DFT results

zirconium disulfide in R-3m, No. 166; rVV10; CBM effective mass 0.48 m₀
K<sub>2</sub>HSBr in P2<sub>1</sub>/m, No. 11; PBEsol+D3(BJ); CBM effective mass 0.39 m₀